Computed values

formula & symmetry & case & functional & result \\
\hline
4H-SiC & P63mc & F on C's site next to a vacancy of C, 4H polytype, charge 0, spin 1/2, on the quasi-cubic site of C and the quasi-cubic site of C, about C1 symmetry, nucleus: Si with 4 C at 1.87 to 1.89 Å, 2.9 Å from the atom with the most spin & r2SCAN on HSE06 geometries & net spin on the atom (in its Voronoi cell) 0.024 electrons \\
alpha-quartz silicon(IV) oxide & - & Cu substituting for Si, charge 0, spin 3/2, about C2 symmetry, nucleus: Si with 4 O at 1.61 to 1.63 Å, 3.11 Å from the atom with the most spin, mean of 2 alike, the higher in isotropic coupling's size of 2 such & hybrid DFT (HSE06) & net spin on the atom (in its Voronoi cell) 0.004 electrons; net s spin on the atom (in its PAW sphere) -0.001 electrons; net d spin on the atom (in its PAW sphere) 0.005 electrons \\